Simulation summary

According to PBEsol, the band of the bend of OH bonded to Si (mixed with the Si-O stretch of OH bonded to Si; 2 modes per cell) at the reacting site after the step O-H* + O-HfI3* → (O)2HfI2* + HI (earlier: HfI4 binds at O-H and loses I as HI) on amorphous SiO₂ slab bearing 4.1 OH per square nanometer of surface (slab model with a cell area of 1.5 nm²) (remark: such values missed their lab check in r2SCAN+rVV10; one small patch, and a learned potential made the glass; the product may have lower forms; less sure, as it couples to atoms that were held) has an intensity-weighted average harmonic wavenumber of 857 cm^-1. At the r2SCAN ΔSCF on r2SCAN+rVV10 geometries level, an N atom (in C2H8N, which has no bond to the surface; bonded to 2 H and 2 C; donating 2 H bonds to O) of reacted HNMe2 (turned into C2H8N (with H from the slab, with no bond to the surface)) on TiO₂(001) (anatase, hydroxylated, terminal OH at 4.7 nm⁻²) (surface coverage 0.78 nm⁻²) (remark: not checked against measurements; the real surface's full reconstruction is left out; other products may be lower) shows a core-level N 1s binding-energy shift relative to N bonded to H and 2 C in gaseous HNMe2 of 2.24 eV, an initial-state part of the N 1s shift (relative to N bonded to H and 2 C in gaseous HNMe2) of 3.74 eV and a final-state (screening) part of the N 1s shift (relative to N bonded to H and 2 C in gaseous HNMe2) of -1.50 eV. At the r²SCAN level, an O vacancy holding one H in amorphous In-Sc oxide (In:Sc = 5:1) (charge 0, with H bonded to In at 1.84 Å, In at 2.02 Å, and 2.62 Å from the nearest O) (remark: a learned potential made the glass) shows a Q_B(H) of -0.40 e. According to rev-vdW-DF2, SiH₃(ads) → SiH₂(ads) + H(ads) on C54-TiSi₂(131) (Si/Ti termination, a < b < c) (remark: this method missed its lab check) has an intrinsic activation energy of the surface step, from the adsorbed reactant of 0.37 eV.